Compound; Symmetry; Theory; Energy of mixing from Ag2TeS3 and Ag2SeS3 in the Cc structure [meV/atom]
Ag₄S₆SeTe; P1; DFT-PBEsol; 2.766